Computed values

| Formula | Symmetry | System | Functional | Average Fermi velocity [×10⁵ m/s] |
|---|---|---|---|---|
| orthorhombic CaIn4Rh | Pmma, No. 51 | r2SCAN-relaxed structure, b < c < a | DFT (r2SCAN) | 8.06 |